Simulation summary

intermetallic MoPt₃ [#123] by r²SCAN -> average interband contribution to Im(ε) in the 800–2500 nm range 55
La2YMg3 [P4/mmm] by r²SCAN -> average interband contribution to Im(ε) in the 800–2500 nm range 34